{"compound": "F6HSnTl", "space_group": "P1", "system": "In_Sn, 1 of 4 replaced", "method": "WC", "remark": "doubtful: it includes the strain energy of another functional's geometry", "energy of substitution [eV]": 1.55}